First-principles data

| Crystal | Symmetry | System | Method | Remark | Result |
|---|---|---|---|---|---|
| amorphous HfO2 with 6.7 OH per nm², then modified (added HCl: 6.7 per nm²) | - | recoil ejection of H3O from the surface, kick along the outward normal to the group H3O as a whole, which has no covalent bonds to the surface and whose O lies 0.41 Å below the highest atom, 1.19 nm² cell at 0 K, one trajectory after a recoil of 3.361 eV, the departing fragment being the kicked atoms with any ligands that hung on them, less any that have broken away | r²SCAN molecular dynamics | may be off, as the trajectory didn't conserve energy well; a learned potential made the glass | Δz(t = 8.8 fs) of the outgoing fragment 0.51 angstrom; Δz(t = 18.9 fs) of the outgoing fragment 1.04 angstrom; Δz(t = 29.31 fs) of the outgoing fragment 1.52 angstrom; Δz(t = 43.31 fs) of the outgoing fragment 2.03 angstrom; Δz(t = 66.65 fs) of the outgoing fragment 2.51 angstrom; Δz(t = 86.06 fs) of the outgoing fragment 3.04 angstrom |
| V_O–N complex near the a-HfO₂/1L-MoS₂ interface | - | 1.1 Å into the a-HfO₂ from interface 1 | TASK | one site in one model; one charge is only metastable; the same calculation in HSE06 missed its lab check | CTL (+1/-1) referenced to the VBM of single-layer MoS₂ 1.98 eV |
| the aqueous conversion of [Mo(C6H4O2)(OH)2(H2O)2] (distorted octahedral, triplet, ligand bound by 2 phenolic O) to [MoO(C6H4O2)(H2O)2] (square pyramidal, singlet, ligand bound by 2 phenolic O) | - | balanced by liquid water; ligand, in any protonation state: catecholate | ωB97M-V/SMD//B3LYP-D4 with no outer waters | not checked against measurements | standard ΔG at 25 °C 8.8 kJ/mol |
| bare m-ZrO₂(-111) surface | - | B atom (bonded to 3 F, and to O of the surface) of intact adsorbed BF3, adsorbate coverage of 0.75 per nm² | r²SCAN ΔSCF on r²SCAN+rVV10 geometries | its lab check passed, but had no case like this | B 1s BE (vs. E_vac of the adsorbate-free surface, one-point calibration to experiment) 198.98 eV |
| AlN(0001), with three F for every four top Al atoms | - | O atom (bonded to 2 H, and to Al of the surface; donating 2 H bonds to F) of intact adsorbed H2O, coverage 1.00 per nm² | r²SCAN+rVV10 | the slab has an unscreened polarization field; a bond of the surface opens | smallest bonded O–H distance 0.98 angstrom; maximum bond distance r_max(O–H) 0.99 angstrom; adsorbate–surface O–Al bond length 1.85 angstrom; minimum hydrogen–acceptor distance in hydrogen bonds donated to fluorine 1.74 angstrom; height z (z = 0 at the top heavy atom of the adsorbate-free surface) 0.1 angstrom |
| bixbyite In2O3 | Ia-3 | Te on O's site, charge +1, spin 1/2, about C1 symmetry, nucleus: O with 3 In at 2.18 to 2.22 Å and 1 Te at 2.25 Å, 2.25 Å from the atom with the most spin | DFT-HSE06 | this charge is never the stable one | p-projected spin magnetization within the atom's PAW sphere 0.220 electrons |
| Ni₂Al₃ | P-3m1, no. 164 | boron trapped by the aluminum vacancy, lowest-energy Al site, B coordinated by 6 Ni and 6 Al | DFT-r2SCAN | - | nearest B–Ni separation 2.25 angstrom; nearest B–Al separation 2.88 angstrom; off-centre distance of boron from the closest ideal aluminum site (vacated) 0.00 angstrom |
| I-covered Ni(111) (1.2 I atoms per nm² on the terrace) | - | etch step *Ni + *I → NiI(g) (the Ni is an adatom, and takes I from the terrace), 0.83 nm² surface cell | r²SCAN+rVV10 | not checked against measurements; the open-shell product is less sure | overall barrier including desorption (largest rise from any state to a later one) 3.85 eV |
| a-In-Zn-O (cation ratio In:Zn = 5:1) | - | O atom (bonded to 2 In and 2 Zn; to 3 In and 1 Zn without the defect; 2.73 Å from the defect) at interstitial H (charge -1; as H on metal; nearest metals In at 1.9 Å, In at 1.9 Å, In at 2.3 Å, In at 3.0 Å and Zn at 3.6 Å) | DFT-r2SCAN | such values missed their lab check; a learned potential made the glass; usually not the lowest form at this charge | oxygen-17 quadrupolar coupling C_Q -2.82 MHz; electric-field-gradient (EFG) asymmetry η 0.80 |
| amorphous Ga2O3 | - | O atom (bonded to 3 Ga at 1.83 to 2.16 Å), defect-free, quenched sample 6 | r²SCAN with semicore states | such values missed their lab check; a learned potential made the glass | oxygen-17 quadrupolar coupling C_Q 4.48 MHz |
| diamond (C) | - | Hᵢ-As_C associate, overall spin moment 1 μB when the defect charge is +1, 0 μB when it is 0, metastable arrangement when it is 0 | DFT-HSE06 | the pair isn't bound at some charges | E(+1/0) - E_VBM 2.74 eV; E_CBM - E(+1/0) 2.55 eV |
| alpha-quartz SiO₂ | - | V_O-C_Si associate, overall spin moment 0 μB when the defect charge is +2, 1 μB when it is +1, metastable arrangement when it is +2 | HISS | one charge is never the lowest (negative U); this method missed its lab check | E(+2/+1) - E_VBM 3.80 eV; E_CBM - E(+2/+1) 5.17 eV |
| β-Si3N4 | P63/m | Mg on Si's site next to Si on N's site, on the N site with 3 Si neighbours at a mean 1.73 Å, net spin 0 μB at charge +1 and 1 μB at charge 0 | DFT-HSE06 | such values missed their lab check | E_rel (q = +1, from the q = 0 geometry) 0.96 eV; Huang–Rhys factor in charge state +1, starting from the geometry of charge state 0 22; effective harmonic phonon energy of the q = +1 potential energy curve in the +1/0 configuration coordinate diagram 36 meV; E_rel (q = 0, from the q = +1 geometry) 0.99 eV; Huang–Rhys factor in charge state 0, starting from the geometry of charge state +1 23; effective harmonic phonon energy of the q = 0 potential energy curve in the +1/0 configuration coordinate diagram 37 meV |
| Fe | Im-3m, no. 229 | decohesion at a (100) layer of aluminum atoms substituting for iron, Al coverage 3.22 atoms nm⁻² or 1 per 4 primitive 1×1 cells, no net cell charge, cleavage through a 1.39 Å interlayer gap | r²SCAN on rescaled PBEsol geometries | not checked against measurements | relaxed cleavage energy (sum over both faces) 4.57 J m-2 |
| single H trapped at an O vacancy in amorphous Ga–Sn–O with an Ga:Sn cation ratio of 1:1 | - | charge -1, H coordinated to Ga at 1.52 Å, nearest-neighbour O of H at 2.46 Å | DFT-r2SCAN | a learned potential made the glass; this method's wavenumbers just missed their lab check | maximum harmonic vibrational wavenumber of H 2085 cm-1; H Bader charge -0.41 e |
| bilayer of a-SiO₂ on top of a-InGaZnO₄ | - | In atom (bonded to 5 O at 1.98 to 2.42 Å; 4.8 Å from the defect's centre; 0.6 Å into the amorphous SiO2 from the interface) at an O vacancy with added S (charge +6; 2.8 Å into the amorphous InGaZnO4 from the interface) in a stack | PBEsol ΔSCF on HSE06 geometries | atoms' shifts narrowly missed their lab check; one small model of the interface; includes a wider rearrangement of the stack; an unsure alignment; atoms move off their sites; the passivant doesn't stay bonded at the defect; includes this model's interface dipole | In 3d core-level shift with respect to the mean binding energy in the interior of a-InGaZnO₄ without the defect 1.19 eV; ΔE_init(In 3d) relative to the mean binding energy inside defect-free a-InGaZnO₄ 0.89 eV; ΔBE(In 3d), final-state component, w.r.t. avg. BE inside defect-free a-InGaZnO₄ 0.30 eV |